Relaxed structures from a DFT study of interstitial H in amorphous In-Hf oxide (In:Hf = 5:1)

They can include metastable forms and reference structures, such as a clean host or a free molecule. Learned potentials proposed many of the starting structures, and made any amorphous part.

A periodic cell (HHf10In50O95, charge +1), relaxed in r2SCAN:
156
Lattice="12.5907 0 0 0 12.5907 0 0 0 12.5907" pbc="T T T"
O 7.207 3.773 0.034
In 8.335 7.853 0.091
O 9.666 11.591 0.11
O 9.277 5.943 0.27
In 2.204 9.749 0.256
In 6.844 1.565 0.466
O 6.336 7.253 0.457
In 11.182 10.199 0.527
In 10.436 0.867 0.679
O 2.14 7.673 0.73
O 6.452 12.172 0.82
O 2.107 2.074 0.888
O 4.901 2.266 0.956
Hf 0.97 0.387 1.057
O 1.041 5.175 1.141
In 3.018 5.888 1.307
Hf 0.162 7.292 1.265
In 5.78 4.18 1.547
In 4.888 11.064 1.669
O 0.06 11.272 1.742
In 8.082 11.296 1.672
O 11.989 1.53 1.967
O 9.807 3.619 2.086
In 12.13 3.853 2.059
O 11.52 8.709 2.116
O 3.127 10.032 2.136
O 8.484 7.655 2.248
O 9.127 0.729 2.368
O 3.717 4.187 2.408
O 6.423 9.755 2.379
In 3.345 2.014 2.607
O 6.95 2.398 2.575
In 9.321 5.692 2.563
O 11.46 5.983 2.63
In 6.224 7.583 2.554
O 9.752 10.579 2.675
O 4.426 0.109 2.944
O 6.772 5.499 2.866
O 4.146 6.877 2.879
O 1.765 0.498 3.241
O 1.158 7.439 3.194
In 12.45 10.137 3.499
Hf 8.759 2.496 3.56
In 2.979 8.503 3.636
In 9.686 8.686 3.58
O 0.614 3.2 3.756
O 7.359 11.969 3.85
In 12.409 1.117 4.022
In 6.03 1.04 4.098
In 3.979 4.96 4.249
In 9.531 12.043 4.187
O 4.362 2.664 4.423
O 8.843 4.392 4.357
In 3.104 11.708 4.383
O 1.67 10.038 4.509
In 6.62 10.13 4.543
O 10.264 1.539 4.627
In 12.303 6.881 4.582
O 6.34 7.883 4.636
O 4.478 10.02 4.703
O 11.732 11.728 4.7
O 9.187 6.844 4.897
O 11.361 8.866 4.93
In 7.209 5.857 5.002
O 8.601 9.652 5.096
O 7.58 1.998 5.23
O 11.732 4.978 5.345
O 2.286 4.97 5.394
O 4.778 0.197 5.655
Hf 0.691 3.766 5.701
O 5.25 5.529 5.691
O 3.12 7.85 5.708
O 12.537 1.801 6.047
In 9.814 5.008 6.197
In 5.11 8.354 6.332
O 9.551 11.875 6.26
In 4.062 2.087 6.398
O 0.592 7.319 6.44
O 2.446 11.784 6.478
In 9.074 8.187 6.576
In 1.847 9.466 6.55
In 11.285 10.678 6.723
In 10.542 1.246 6.761
O 6.385 10.548 6.785
O 7.656 4.786 6.9
O 2.118 2.575 6.955
In 2.518 6.315 7.069
In 7.688 2.626 7.243
O 7.14 7.686 7.18
In 1.244 0.621 7.437
O 10.027 3.245 7.407
O 10.407 6.662 7.412
Hf 4.642 11.655 7.415
O 5.536 2.91 7.612
O 0.668 4.892 7.602
O 3.751 9.749 7.609
Hf 8.006 11.534 7.641
In 5.527 5.045 7.676
O 0.249 9.828 7.789
O 8.768 0.855 7.949
O 9.519 9.82 7.879
O 11.808 12.509 7.857
O 4.568 7.124 7.976
O 6.343 0.148 8.096
O 3.805 0.874 8.16
Hf 12.295 6.696 8.185
O 3.419 4.824 8.418
In 1.736 3.554 8.84
O 1.584 7.522 8.836
O 0.141 2.262 9.216
In 6.864 7.579 9.17
In 3.516 8.511 9.298
Hf 5.32 1.509 9.444
O 7.356 2.512 9.383
In 10.849 3.4 9.361
O 1.408 12.446 9.496
O 11.395 7.979 9.6
O 4.637 11.494 9.593
O 6.135 5.681 9.656
O 8.176 11.203 9.708
O 11.858 5.222 9.793
Hf 12.046 0.232 10.033
In 0.367 9.319 10.033
In 9.774 9.544 9.991
O 10.445 1.432 10.052
O 5.715 9.004 10.112
In 8.485 0.861 10.182
O 11.458 10.886 10.242
O 8.564 7.637 10.33
In 4.045 5.285 10.443
O 5.028 3.337 10.453
O 9.306 4.469 10.483
O 2.344 9.871 10.506
In 7.137 4.151 10.59
Hf 2.952 11.938 10.599
O 3.739 1.155 10.837
O 2.159 4.082 10.865
In 10.348 6.501 10.902
O 3.644 7.227 10.943
In 6.26 11.03 10.928
O 6.512 0.589 10.953
In 0.367 4.761 11.698
In 5.019 8.3 11.985
O 10.057 8.822 11.992
O 12.28 0.46 12.063
In 3.527 2.81 12.077
H 8.438 10.366 12.07
O 8.841 1.75 12.22
O 11.993 6.531 12.174
O 0.271 9.195 12.294
O 7.58 9.934 12.279
O 4.529 10.298 12.272
O 2.278 11.883 12.517
O 11.544 3.511 12.557
In 9.435 3.835 12.564
O 4.308 4.926 12.56

A periodic cell (HHf10In50O95, charge +1), relaxed in HSE06:
156
Lattice="12.5907 0 0 0 12.5907 0 0 0 12.5907" pbc="T T T"
O 7.205 3.766 0.023
In 8.353 7.87 0.11
In 2.21 9.731 0.239
O 9.69 11.56 0.167
O 9.278 5.95 0.263
In 6.85 1.557 0.471
O 6.353 7.306 0.464
In 11.219 10.181 0.51
In 10.431 0.847 0.698
O 2.111 7.659 0.731
O 2.136 2.044 0.887
O 4.912 2.272 0.944
O 6.484 12.18 0.876
Hf 0.968 0.377 1.053
O 1.045 5.151 1.149
In 3.014 5.884 1.312
Hf 0.157 7.25 1.305
In 5.779 4.176 1.535
In 4.917 11.042 1.665
O 0.06 11.274 1.747
In 8.104 11.3 1.71
O 11.991 1.517 1.967
O 9.795 3.619 2.077
In 12.12 3.849 2.061
O 11.555 8.721 2.09
O 3.166 9.989 2.098
O 8.505 7.64 2.265
O 9.138 0.722 2.39
O 3.732 4.183 2.408
O 6.445 9.749 2.402
In 9.328 5.683 2.546
In 3.371 1.992 2.592
O 6.948 2.384 2.575
O 11.453 5.971 2.633
In 6.217 7.579 2.561
O 9.744 10.568 2.737
O 6.761 5.499 2.847
O 4.435 0.088 2.941
O 4.139 6.878 2.868
O 1.773 0.503 3.243
O 1.169 7.39 3.208
In 12.428 10.149 3.499
Hf 8.752 2.497 3.56
In 2.968 8.496 3.619
In 9.664 8.677 3.617
O 0.56 3.208 3.77
O 7.37 11.965 3.888
In 12.414 1.119 4.021
In 6.034 1.024 4.101
In 9.54 12.053 4.21
O 8.848 4.402 4.34
In 3.956 4.932 4.253
O 4.327 2.641 4.424
In 3.113 11.707 4.375
O 1.671 10.041 4.474
O 10.256 1.538 4.639
In 12.313 6.883 4.597
O 6.321 7.869 4.642
In 6.622 10.125 4.558
O 4.483 10.025 4.703
O 11.739 11.732 4.711
O 9.147 6.838 4.941
O 11.368 8.833 4.882
In 7.199 5.833 4.981
O 8.583 9.625 5.13
O 7.563 2.016 5.221
O 2.285 4.956 5.417
O 11.728 4.998 5.362
O 4.78 0.204 5.655
Hf 0.674 3.769 5.717
O 5.254 5.483 5.667
O 3.095 7.863 5.692
O 12.54 1.8 6.041
In 9.804 5.026 6.194
In 5.087 8.337 6.319
O 9.57 11.873 6.273
In 4.052 2.078 6.402
O 0.581 7.311 6.455
In 1.87 9.495 6.52
O 2.446 11.784 6.457
In 9.037 8.177 6.61
In 10.541 1.271 6.762
O 6.403 10.577 6.779
In 11.287 10.709 6.759
O 7.645 4.782 6.886
O 2.109 2.556 6.979
In 2.498 6.324 7.072
In 7.667 2.639 7.23
O 7.104 7.712 7.216
In 1.247 0.605 7.421
O 10.039 3.267 7.404
O 10.393 6.667 7.423
Hf 4.664 11.654 7.41
O 5.521 2.915 7.604
O 0.655 4.885 7.617
O 3.768 9.743 7.598
Hf 8.014 11.547 7.64
In 5.498 5.045 7.663
O 0.277 9.86 7.752
O 8.755 0.883 7.913
O 4.513 7.096 7.93
O 9.527 9.819 7.885
O 11.814 12.546 7.853
O 6.349 0.147 8.11
O 3.82 0.861 8.154
Hf 12.283 6.697 8.194
O 3.4 4.818 8.434
In 1.72 3.556 8.849
O 1.582 7.519 8.832
In 6.89 7.557 9.197
O 0.116 2.3 9.262
In 3.51 8.493 9.277
Hf 5.32 1.503 9.446
O 7.34 2.512 9.377
In 10.828 3.417 9.362
O 1.407 12.475 9.488
O 6.13 5.668 9.634
O 11.41 8.001 9.597
O 4.647 11.501 9.592
O 8.192 11.226 9.702
O 11.832 5.236 9.807
Hf 12.043 0.268 10.033
O 10.421 1.44 10.033
In 0.376 9.354 10.005
In 9.789 9.553 9.991
O 5.737 8.996 10.089
In 8.473 0.877 10.169
O 11.455 10.911 10.197
O 8.588 7.638 10.332
In 4.032 5.277 10.445
O 5.022 3.338 10.457
O 9.289 4.458 10.494
O 2.365 9.875 10.464
In 7.124 4.143 10.585
Hf 2.951 11.937 10.586
O 3.741 1.153 10.833
O 2.146 4.082 10.874
In 10.361 6.52 10.921
O 3.69 7.231 10.925
In 6.276 11.024 10.898
O 6.52 0.582 10.963
In 0.361 4.764 11.706
In 5.048 8.318 11.959
O 10.06 8.828 11.985
O 12.265 0.468 12.065
In 3.531 2.803 12.073
H 8.443 10.398 12.095
O 8.849 1.738 12.235
O 12.008 6.538 12.182
O 0.294 9.258 12.218
O 7.589 9.948 12.259
O 4.563 10.304 12.263
O 2.261 11.862 12.495
O 11.539 3.538 12.574
In 9.43 3.833 12.559
O 4.293 4.927 12.561

A periodic cell (HHf10In50O95, charge +1), relaxed in r2SCAN:
156
Lattice="12.5907 0 0 0 12.5907 0 0 0 12.5907" pbc="T T T"
O 7.239 3.818 0.077
In 8.227 7.688 0.101
O 9.655 11.64 0.073
O 9.353 5.957 0.245
In 2.237 9.699 0.227
In 6.891 1.552 0.525
O 6.233 7.06 0.532
In 11.239 10.34 0.566
In 10.427 0.879 0.71
O 2.057 7.65 0.709
O 6.44 12.146 0.771
O 2.098 2.083 0.886
O 4.92 2.26 0.955
Hf 0.994 0.378 1.092
O 1.016 5.231 1.14
Hf 0.101 7.336 1.233
In 3.017 5.918 1.295
In 7.992 11.021 1.433
In 5.748 4.169 1.543
In 4.824 11.119 1.649
O 0.087 11.274 1.833
O 12.006 1.536 1.967
In 12.202 3.814 2.03
O 11.378 8.723 2.038
O 9.884 3.663 2.108
O 3.108 10.03 2.124
O 8.403 7.527 2.278
O 9.154 0.814 2.393
O 3.645 4.202 2.409
O 6.317 9.722 2.372
In 3.325 2.065 2.628
O 6.978 2.427 2.573
In 6.113 7.546 2.599
O 9.635 10.58 2.574
In 9.473 5.708 2.656
O 11.551 6.025 2.655
O 4.415 0.152 2.944
O 4.014 6.948 2.907
O 6.31 5.431 3.127
O 1.007 7.829 3.225
O 1.776 0.531 3.264
In 9.649 8.707 3.506
In 12.528 10.007 3.513
Hf 8.787 2.516 3.577
O 0.661 3.193 3.737
In 2.981 8.605 3.71
O 7.312 11.993 3.829
In 12.406 1.091 4.034
In 6.043 1.071 4.092
In 9.468 12.039 4.101
In 4.149 5.007 4.21
O 8.804 4.45 4.327
O 4.431 2.698 4.419
In 3.119 11.792 4.443
In 6.596 10.165 4.514
O 10.307 1.58 4.632
In 12.296 6.914 4.606
O 1.7 10.15 4.607
O 11.696 11.675 4.632
O 6.32 7.922 4.658
O 4.467 10.079 4.733
O 9.222 6.854 4.865
O 11.298 8.855 4.931
O 8.587 9.677 5.03
In 7.198 5.922 5.085
O 7.618 2.011 5.238
O 2.35 5.007 5.309
O 11.757 4.978 5.327
O 4.78 0.235 5.665
Hf 0.762 3.794 5.658
O 5.215 5.627 5.816
O 3.159 7.933 5.788
O 0.009 1.813 6.041
In 9.838 5.014 6.199
O 9.533 11.925 6.197
In 4.107 2.138 6.401
O 0.64 7.331 6.429
In 5.164 8.423 6.397
In 9.158 8.226 6.506
In 1.896 9.556 6.633
In 11.313 10.732 6.647
O 2.472 11.848 6.561
In 10.58 1.256 6.74
O 6.382 10.548 6.8
O 2.171 2.659 6.949
O 7.702 4.785 6.908
In 2.575 6.32 7.009
O 7.251 7.679 7.155
In 7.717 2.619 7.257
O 10.07 3.252 7.404
O 10.464 6.685 7.387
Hf 4.652 11.7 7.445
In 1.283 0.711 7.515
O 5.576 2.935 7.631
O 0.729 4.945 7.576
Hf 8.025 11.568 7.604
In 5.567 5.053 7.744
O 3.767 9.807 7.693
O 0.203 9.79 7.775
O 9.556 9.863 7.795
O 11.839 12.516 7.855
O 8.832 0.865 7.976
O 6.383 0.199 8.054
O 4.706 7.214 8.07
O 3.83 0.938 8.174
Hf 12.354 6.734 8.167
O 3.456 4.929 8.452
In 1.783 3.626 8.841
O 1.6 7.562 8.883
In 6.876 7.605 9.138
O 0.232 2.243 9.165
In 10.915 3.369 9.345
O 7.391 2.517 9.394
In 3.572 8.523 9.37
Hf 5.351 1.508 9.47
O 11.373 7.986 9.63
O 4.721 11.591 9.615
O 1.456 12.418 9.562
O 6.204 5.697 9.703
O 8.232 11.199 9.671
O 11.9 5.211 9.756
In 9.8 9.545 9.867
In 0.385 9.318 10.021
Hf 12.092 0.193 10.054
O 10.52 1.439 10.087
O 5.778 9.085 10.054
In 8.55 0.88 10.189
O 11.461 10.869 10.23
O 8.602 7.646 10.342
O 5.037 3.358 10.446
O 9.34 4.436 10.476
In 4.092 5.363 10.497
O 2.341 9.874 10.523
In 7.147 4.126 10.625
Hf 3.026 11.918 10.671
In 10.325 6.401 10.796
O 3.768 1.16 10.872
O 2.172 4.146 10.865
In 6.383 11.049 10.934
O 6.588 0.601 10.957
O 3.822 7.321 11.058
In 0.381 4.832 11.693
In 5.279 8.47 12.025
O 12.277 0.388 12.099
In 3.528 2.824 12.081
O 11.934 6.594 12.13
O 9.848 9.096 12.054
H 9.117 9.757 12.117
O 8.861 1.79 12.23
O 4.451 10.378 12.226
O 0.232 9.231 12.308
O 7.327 9.669 12.342
O 11.582 3.539 12.532
In 9.469 3.845 12.589
O 4.275 4.89 12.572
O 2.28 11.877 12.562

A periodic cell (HHf10In50O95, charge +1), relaxed in HSE06:
156
Lattice="12.5907 0 0 0 12.5907 0 0 0 12.5907" pbc="T T T"
O 7.235 3.817 0.066
In 8.243 7.709 0.114
O 9.706 11.623 0.114
O 9.342 5.967 0.23
In 2.258 9.695 0.216
In 6.906 1.548 0.547
O 6.25 7.117 0.536
In 11.286 10.327 0.532
In 10.426 0.874 0.729
O 2.073 7.645 0.705
O 6.475 12.161 0.848
O 2.138 2.061 0.887
O 4.938 2.267 0.949
Hf 0.995 0.383 1.083
O 1.018 5.229 1.15
Hf 0.116 7.338 1.244
In 3.015 5.91 1.306
In 8.021 10.995 1.403
In 5.752 4.167 1.539
In 4.86 11.1 1.659
O 0.094 11.283 1.819
O 12.012 1.535 1.964
In 12.182 3.835 2.04
O 11.404 8.754 2.025
O 9.869 3.678 2.103
O 3.145 10.007 2.099
O 8.436 7.533 2.285
O 9.16 0.825 2.409
O 3.663 4.194 2.414
O 6.35 9.719 2.388
In 3.359 2.042 2.617
O 6.972 2.424 2.583
In 6.116 7.549 2.608
O 9.594 10.576 2.625
In 9.473 5.713 2.651
O 11.539 6.038 2.658
O 4.427 0.136 2.949
O 4.018 6.936 2.91
O 6.35 5.444 3.08
O 1.024 7.794 3.219
O 1.783 0.548 3.268
In 9.646 8.71 3.535
In 12.515 10.036 3.504
Hf 8.78 2.524 3.581
In 2.977 8.602 3.69
O 0.598 3.217 3.756
O 7.315 12.012 3.938
In 12.404 1.104 4.029
In 6.043 1.071 4.114
In 9.46 12.058 4.109
In 4.109 4.99 4.218
O 8.822 4.461 4.321
O 4.4 2.679 4.43
In 3.129 11.794 4.436
In 6.605 10.161 4.526
O 10.296 1.58 4.642
In 12.31 6.925 4.608
O 1.704 10.157 4.568
O 11.698 11.688 4.629
O 6.307 7.905 4.669
O 4.474 10.081 4.726
O 9.185 6.851 4.903
O 11.318 8.849 4.888
In 7.193 5.886 5.053
O 8.574 9.643 5.063
O 7.602 2.052 5.238
O 11.756 5.009 5.349
O 2.348 4.995 5.352
O 4.772 0.243 5.673
Hf 0.741 3.799 5.681
O 5.235 5.568 5.779
O 3.127 7.945 5.761
O 0.002 1.815 6.036
In 9.832 5.031 6.202
O 9.554 11.916 6.203
In 4.093 2.131 6.416
O 0.625 7.31 6.445
In 5.137 8.41 6.382
In 9.098 8.209 6.536
O 2.468 11.849 6.542
In 1.914 9.589 6.598
In 11.311 10.743 6.646
In 10.571 1.269 6.739
O 6.392 10.565 6.798
O 7.698 4.794 6.899
O 2.156 2.629 6.975
In 2.563 6.341 7.028
O 7.192 7.708 7.202
In 7.705 2.643 7.252
O 10.077 3.267 7.404
O 10.437 6.69 7.405
Hf 4.672 11.697 7.441
In 1.267 0.691 7.491
O 5.567 2.94 7.627
O 0.714 4.93 7.597
Hf 8.033 11.57 7.595
In 5.531 5.054 7.726
O 0.229 9.827 7.733
O 3.778 9.799 7.677
O 9.564 9.851 7.792
O 11.835 12.536 7.849
O 8.811 0.886 7.943
O 4.594 7.169 8
O 6.387 0.184 8.076
O 3.852 0.923 8.18
Hf 12.333 6.72 8.17
O 3.433 4.901 8.467
In 1.761 3.615 8.853
O 1.576 7.567 8.89
O 0.199 2.264 9.197
In 6.913 7.577 9.177
In 10.892 3.376 9.349
In 3.562 8.508 9.345
O 7.379 2.516 9.395
Hf 5.357 1.498 9.476
O 1.455 12.449 9.545
O 11.385 7.994 9.63
O 4.72 11.572 9.618
O 6.191 5.685 9.673
O 8.249 11.203 9.659
O 11.875 5.211 9.773
In 9.833 9.55 9.854
Hf 12.09 0.22 10.049
O 5.787 9.052 10.04
In 0.403 9.319 9.996
O 10.492 1.436 10.07
In 8.534 0.887 10.175
O 11.489 10.872 10.214
O 8.627 7.645 10.352
O 5.038 3.356 10.456
O 9.326 4.432 10.488
In 4.072 5.342 10.494
O 2.358 9.875 10.497
In 7.134 4.124 10.62
Hf 3.018 11.923 10.652
In 10.333 6.401 10.818
O 3.781 1.154 10.875
O 2.156 4.133 10.876
In 6.393 11.025 10.889
O 6.599 0.572 10.965
O 3.843 7.308 11.018
In 0.377 4.832 11.707
In 5.267 8.463 12.002
O 9.859 9.108 12.036
O 12.276 0.415 12.091
In 3.542 2.816 12.081
O 11.945 6.593 12.139
H 9.131 9.765 12.099
O 8.866 1.783 12.247
O 4.478 10.366 12.236
O 0.268 9.234 12.282
O 7.354 9.694 12.319
O 2.261 11.861 12.534
O 11.572 3.569 12.556
In 9.459 3.847 12.589
O 4.264 4.893 12.574

A periodic cell (HHf10In50O95, charge +1), relaxed in r2SCAN:
156
Lattice="12.5907 0 0 0 12.5907 0 0 0 12.5907" pbc="T T T"
In 9.447 3.832 0.004
O 9.725 11.641 0.001
O 2.275 11.852 0.001
O 7.21 3.793 0.051
In 8.278 7.736 0.054
In 2.22 9.684 0.239
O 9.312 5.917 0.304
In 6.81 1.576 0.401
O 6.268 7.117 0.488
In 11.192 10.22 0.515
In 10.489 0.89 0.592
O 2.056 7.629 0.723
O 2.086 2.071 0.892
O 4.9 2.265 0.966
Hf 0.987 0.352 1.109
In 8.085 10.765 1.121
O 6.687 12.258 1.132
O 1.016 5.19 1.157
In 3.014 5.905 1.29
Hf 0.103 7.311 1.253
In 5.755 4.171 1.548
In 4.921 11.172 1.615
O 0.065 11.227 1.774
O 11.957 1.486 1.98
O 3.243 9.974 2.044
O 9.873 3.642 2.127
In 12.17 3.806 2.051
O 11.386 8.701 2.085
H 8.289 0.491 2.158
O 8.408 7.561 2.273
O 6.395 9.738 2.32
O 9.179 0.79 2.41
O 3.652 4.199 2.407
O 9.564 10.567 2.547
In 3.297 2.07 2.635
O 7.035 2.402 2.56
In 9.46 5.724 2.582
In 6.14 7.552 2.56
O 11.544 6.008 2.665
O 4.412 0.163 2.936
O 4.042 6.933 2.888
O 6.362 5.442 3.098
O 1.029 7.795 3.226
O 1.754 0.516 3.258
In 9.647 8.702 3.531
In 12.515 10.017 3.498
Hf 8.756 2.604 3.668
O 0.641 3.169 3.741
In 3.002 8.604 3.664
In 12.377 1.078 4.043
In 6.024 1.118 4.101
O 7.354 12.105 4.13
In 4.137 5.033 4.197
In 9.471 11.926 4.177
O 8.831 4.515 4.336
O 4.416 2.712 4.412
In 3.129 11.805 4.432
O 1.718 10.155 4.545
In 6.618 10.195 4.467
O 10.24 1.54 4.627
In 12.302 6.924 4.617
O 6.318 7.965 4.621
O 11.679 11.666 4.625
O 4.491 10.109 4.701
O 9.206 6.91 4.91
O 11.312 8.867 4.949
In 7.207 5.981 5.093
O 8.615 9.735 5.053
O 7.547 2.171 5.264
O 2.348 5.007 5.315
O 11.751 4.989 5.33
O 4.753 0.269 5.664
Hf 0.752 3.801 5.661
O 3.163 7.937 5.728
O 5.237 5.616 5.781
O 12.567 1.819 6.039
In 9.839 5.056 6.223
O 9.599 11.902 6.276
In 4.098 2.173 6.403
O 0.653 7.349 6.442
In 5.155 8.463 6.369
O 2.456 11.847 6.54
In 9.162 8.263 6.559
In 1.886 9.541 6.579
In 11.317 10.712 6.73
In 10.573 1.264 6.758
O 6.363 10.547 6.813
O 2.148 2.661 6.938
O 7.706 4.833 6.936
In 2.581 6.343 7.006
O 7.22 7.695 7.119
In 7.717 2.674 7.292
O 10.06 3.27 7.412
O 10.474 6.706 7.398
Hf 4.629 11.706 7.418
In 1.293 0.714 7.514
O 5.567 2.954 7.649
O 0.712 4.942 7.57
Hf 8.015 11.565 7.592
In 5.535 5.071 7.723
O 3.747 9.802 7.651
O 0.245 9.801 7.792
O 8.795 0.891 7.947
O 9.524 9.854 7.907
O 11.856 12.527 7.867
O 4.637 7.191 7.997
O 6.361 0.188 8.085
O 3.81 0.971 8.163
Hf 12.356 6.732 8.191
O 3.437 4.915 8.458
In 1.761 3.633 8.84
O 1.611 7.544 8.888
In 6.882 7.59 9.106
O 0.217 2.251 9.172
In 3.554 8.519 9.341
O 7.372 2.509 9.429
In 10.897 3.384 9.362
Hf 5.32 1.524 9.464
O 11.391 7.982 9.626
O 4.645 11.585 9.552
O 1.463 12.42 9.567
O 6.163 5.706 9.681
O 8.215 11.255 9.668
O 11.902 5.208 9.777
Hf 12.097 0.199 10.041
O 5.717 9.061 9.952
In 0.377 9.312 10.035
O 10.502 1.434 10.085
In 9.733 9.582 10.066
In 8.528 0.871 10.184
O 11.474 10.875 10.25
O 8.565 7.595 10.317
O 5.029 3.358 10.457
O 9.336 4.461 10.495
In 4.075 5.369 10.501
In 7.149 4.168 10.606
O 2.348 9.861 10.552
In 6.326 11.019 10.742
Hf 3.015 11.91 10.699
In 10.348 6.474 10.843
O 3.769 1.151 10.887
O 2.165 4.133 10.873
O 6.543 0.566 10.996
O 3.823 7.339 11.054
In 0.364 4.77 11.714
In 5.273 8.518 11.99
O 12.331 0.44 12.072
In 3.507 2.827 12.085
O 9.949 8.872 12.06
O 7.237 9.652 12.149
O 8.85 1.772 12.236
O 11.94 6.519 12.175
O 4.552 10.52 12.16
O 0.249 9.173 12.309
O 11.558 3.472 12.551
O 4.28 4.891 12.571

A periodic cell (HHf10In50O95, charge +1), relaxed in HSE06:
156
Lattice="12.5907 0 0 0 12.5907 0 0 0 12.5907" pbc="T T T"
O 11.535 3.528 0.011
O 7.202 3.771 0.024
In 8.295 7.778 0.033
O 9.774 11.62 0.056
In 2.256 9.683 0.219
O 9.284 5.936 0.263
In 6.82 1.564 0.406
O 6.29 7.176 0.475
In 11.253 10.206 0.487
In 10.483 0.88 0.621
O 2.082 7.632 0.735
O 2.141 2.062 0.896
O 4.926 2.275 0.956
Hf 0.986 0.383 1.091
In 8.125 10.769 1.145
O 6.712 12.248 1.137
O 1.034 5.173 1.191
In 3.03 5.899 1.302
Hf 0.137 7.278 1.312
In 5.806 4.183 1.561
In 4.958 11.133 1.62
O 0.056 11.28 1.762
O 11.955 1.504 1.978
O 3.274 9.936 2.036
O 9.79 3.666 2.123
In 12.094 3.88 2.093
O 11.511 8.754 2.099
H 8.274 0.496 2.174
O 8.484 7.669 2.224
O 6.428 9.745 2.347
O 9.16 0.796 2.426
O 3.755 4.201 2.414
In 6.209 7.568 2.548
In 3.365 2.029 2.603
O 7.001 2.396 2.589
In 9.315 5.728 2.566
O 9.581 10.578 2.6
O 11.447 6.013 2.656
O 4.432 0.123 2.933
O 6.79 5.502 2.893
O 4.124 6.872 2.9
O 1.129 7.531 3.229
O 1.763 0.529 3.257
In 12.477 10.128 3.502
In 3 8.541 3.626
In 9.683 8.71 3.553
Hf 8.737 2.609 3.683
O 0.539 3.214 3.779
In 12.377 1.114 4.031
In 6.019 1.095 4.126
In 3.975 4.992 4.249
In 9.465 11.948 4.199
O 7.355 12.095 4.163
O 4.336 2.671 4.428
O 8.879 4.479 4.41
In 3.132 11.771 4.406
O 1.712 10.101 4.479
In 6.63 10.182 4.486
O 10.214 1.534 4.639
In 12.307 6.921 4.62
O 6.316 7.929 4.623
O 4.5 10.084 4.704
O 11.682 11.716 4.653
O 9.167 6.913 4.915
O 11.354 8.867 4.896
In 7.216 5.932 5.049
O 8.617 9.712 5.071
O 7.509 2.172 5.268
O 2.295 4.99 5.41
O 11.74 5.029 5.376
O 4.742 0.254 5.665
Hf 0.686 3.793 5.718
O 5.28 5.481 5.679
O 3.131 7.913 5.696
O 12.546 1.812 6.041
In 9.827 5.071 6.251
In 5.123 8.443 6.334
O 9.608 11.894 6.291
In 4.064 2.141 6.417
O 0.616 7.346 6.466
In 1.887 9.536 6.533
O 2.439 11.82 6.492
In 9.098 8.254 6.57
In 10.552 1.28 6.76
O 6.379 10.562 6.804
In 11.306 10.732 6.775
O 7.678 4.842 6.948
O 2.116 2.617 6.986
In 2.53 6.37 7.063
O 7.168 7.719 7.152
In 7.685 2.696 7.28
O 10.065 3.286 7.423
O 10.435 6.726 7.415
Hf 4.648 11.688 7.412
In 1.281 0.667 7.481
O 5.531 2.954 7.639
O 0.667 4.922 7.617
O 3.753 9.78 7.62
Hf 8.014 11.574 7.598
In 5.493 5.078 7.683
O 0.275 9.846 7.759
O 8.763 0.915 7.911
O 4.564 7.143 7.916
O 9.527 9.844 7.908
O 11.848 12.561 7.867
O 6.355 0.172 8.102
O 3.819 0.927 8.158
Hf 12.319 6.731 8.207
O 3.41 4.895 8.473
In 1.737 3.621 8.866
O 1.614 7.535 8.866
In 6.92 7.565 9.132
O 0.169 2.293 9.24
In 3.561 8.51 9.311
O 7.347 2.512 9.414
In 10.867 3.409 9.375
Hf 5.316 1.521 9.459
O 1.455 12.458 9.544
O 6.15 5.697 9.644
O 11.416 8.005 9.631
O 4.648 11.559 9.561
O 8.224 11.27 9.667
O 11.861 5.232 9.814
O 5.739 9.04 9.937
Hf 12.089 0.253 10.041
In 0.392 9.349 10.016
O 10.462 1.441 10.06
In 9.763 9.597 10.057
In 8.506 0.889 10.168
O 11.485 10.905 10.219
O 8.597 7.61 10.318
O 5.022 3.361 10.457
O 9.31 4.452 10.502
In 4.062 5.357 10.495
O 2.372 9.871 10.5
In 7.135 4.168 10.588
In 6.334 11.017 10.737
Hf 3.001 11.92 10.672
O 3.771 1.154 10.876
O 2.148 4.129 10.892
In 10.371 6.495 10.894
O 6.544 0.565 10.995
O 3.847 7.333 11.008
In 0.363 4.77 11.748
In 5.277 8.515 11.957
O 9.98 8.886 12.042
O 12.321 0.491 12.065
In 3.535 2.831 12.079
O 8.857 1.758 12.249
O 11.977 6.533 12.204
O 0.304 9.223 12.249
O 7.256 9.693 12.154
O 4.553 10.489 12.178
In 9.426 3.839 12.589
O 4.28 4.899 12.57
O 2.252 11.848 12.559
